Compound, Case, Method, Remark, Result
TiN(111) with a full layer of O on the sites of the next N layer and H on one O in three, "band of the symmetric Ti-O stretch of O bonded to three Ti (mixed with the symmetric Ti-O stretch of OH bonded to three Ti; the higher in wavenumber of 2 such; one mode per cell), 0.9 nm² cell", GGA-PBEsol, an idealized termination, average interatomic distance in the bonds that stretch 1.971 Å
β-Si3N4(0001) with 6.0 NH2/nm² and 6.0 NH/nm², "band of the Si-N stretch of NH2 bonded to Si (mixed with the motion of the slab's own bonds; 7 modes per cell) at the reacting site before the step N-H* + HfI4 → N-HfI3* + HI, 1.5 nm² cell", rev-vdW-DF2, -, average interatomic distance in the bonds that stretch 1.741 Å
OH-terminated α-cristobalite SiO2(101) with 4.9 single Si-OH groups per nm², "band of the symmetric In-C stretch of CH3 bonded to In (one mode per cell) at the reacting site after the step O-SiMe3* + InMe3 → O-InMe2* + SiMe4 (earlier: SiMe3(NMe2) binds at O-H and loses NMe2 as HNMe2), 1.6 nm² cell", rev-vdW-DF2, the product may have lower forms, average interatomic distance in the bonds that stretch 2.149 Å
"bare Si(100), with buckled dimers (p(2×2))", "band of the Si-N stretch of N bonded to two C and Si (mixed with the symmetric N-C stretch of CH3 bonded to N; one mode per cell) at the reacting site after the step SiMe3(NMe2) → SiMe3* + NMe2*, 1.2 nm² cell", rev-vdW-DF2, the product may have lower forms, average interatomic distance in the bonds that stretch 1.744 Å
amorphous InGaZnO4 with 6.9 OH per nm², "band of the O-H stretch of OH bonded to two Zn (one mode per cell) at the reacting site before the step O-H* + MoO2Cl2 → O-MoO2Cl* + HCl, 1.2 nm² cell", rev-vdW-DF2, "one small patch, and a learned potential made the glass", average interatomic distance in the bonds that stretch 0.982 Å
bare Ru(0001), "band of the antisymmetric Ru-N stretch of N bonded to two C and two Ru (mixed with the skeletal bend at N bonded to two C and two Ru; one mode per cell) at the reacting site after the step NMe2* → MeN=CH2* + H* (earlier: NMe2 is adsorbed alone), 1.0 nm² cell", r2SCAN+rVV10, the product may have lower forms, average interatomic distance in the bonds that stretch 2.098 Å; Cartesian interatomic force constant along the bond 7.0 eV/Å²; share of the assigned vibration in the band 66 %
hydroxylated α-Al2O3(0001) surface with 15.3 bridging OH groups per nm², "band of the C-C stretch of CH bonded to two C and Hf (mixed with the bend of CH bonded to two C and Hf; C-C stretch of CH3 bonded to C; the 4th highest in wavenumber of 4 such; one mode per cell) at the reacting site after the step O-H* + Hf(MeCp)2Me(OMe) → O-Hf(MeCp)2(OMe)* + CH4, 1.4 nm² cell", rev-vdW-DF2, the product may have lower forms, average interatomic distance in the bonds that stretch 1.419 Å
(111)-oriented bixbyite In2O3 with a hydroxylated surface (bridging OH: 3.4 nm⁻²), "band of the symmetric Hf-Cl stretch of Cl bonded to Hf (mixed with the antisymmetric In-O stretch of OH bonded to three In; one mode per cell) at the reacting site after the step O-H* + HfCl4 → O-HfCl3* + HCl, 1.8 nm² cell", GGA-PBEsol, the product may have lower forms, average interatomic distance in the bonds that stretch 2.405 Å
bare Ir(111), "band of the symmetric C-H stretch of CH3 bonded to C (the higher in wavenumber of 2 such; one mode per cell) at the reacting site before the step ZnEt* → Zn* + Et* (earlier: ZnEt2 dissociates at its bond to Et), 1.0 nm² cell", r2SCAN+rVV10, -, average interatomic distance in the bonds that stretch 1.096 Å